Within DD-PBE0 on HSE06 geometries, La on Al's site in alpha-Al2O3 (R-3c) (charge +1, spin 1/2, about C1 symmetry) is found to have a summed spin population Σρ(Al) of -0.02 electrons, a summed spin population Σρ(La) of 0.03 electrons and a summed spin population Σρ(O) of 0.99 electrons. Within DD-PBE0 on HSE06 geometries, Cl at the N position in aluminum nitride (net charge +1, electron spin 1/2, roughly Cs local symmetry) is found to have a summed spin population Σρ(Al) of 0.64 electrons, a summed spin population Σρ(Cl) of 0.00 electrons and a summed spin population Σρ(N) of 0.35 electrons.